[r2SCAN+SOC] Rh4Zn3Sb in I4/mmm, tetragonal: volume = 14 Å³ per atom
[r²SCAN] Sc3In3SnSe8 in R-3m, rhombohedral, at 1 GPa: volume = 26 Å³ per atom
[r²SCAN] Cu2ZnGaTe4 in I-4, tetragonal, -1% uniaxial strain along [100]: volume = 27 Å³ per atom
[HSE06] Sr2LuBiO6 in C2/m, monoclinic, +1.6% biaxial strain in the (010) plane: volume = 15 Å³ per atom
[BEEF-vdW] Hf6WSi in Pm-3, cubic: volume = 20 Å³ per atom
[SevenNet-l3i5 (machine-learned potential)] Sc2W2BC2 in P1, triclinic, +1.6% biaxial strain in the (001) plane: volume = 14 Å³ per atom
[GGA-PBEsol] Fe5Pd6Ge in Immm, orthorhombic: volume = 13 Å³ per atom
[PET-MAD-S 1.6 (machine-learned potential)] Nb5Au in C2/m, monoclinic: volume = 18 Å³ per atom
[rev-vdW-DF2] NbOBrI2 in C2/m, monoclinic, at 1 GPa: volume = 28 Å³ per atom
[r2SCAN+D3(BJ)] Nb2WTe6 in C2/m, monoclinic: volume = 27 Å³ per atom
[MACE-MPA-0 (machine-learned potential)] RuNiGeSi in P21, monoclinic: volume = 13 Å³ per atom
[GGA-PBEsol] NiCu3Al in I4mm, tetragonal: volume = 12 Å³ per atom